Calculated properties

With LAK on r2SCAN geometries, we obtain for a Zn atom (bonded to 4 O; 2.51 Å from the defect) at interstitial H (charge +1; as a hydroxyl; nearest metals Ga at 2.3 Å, Zn at 2.5 Å, Zn at 2.5 Å, Ga at 2.9 Å and Ga at 3.1 Å) in amorphous Ga-Zn-O with Ga:Zn = 2:1 (remark: such values missed their lab check; a learned potential made the glass) a ⁶⁷Zn quadrupole coupling C_Q (eQV_zz/h) of 16.1 MHz.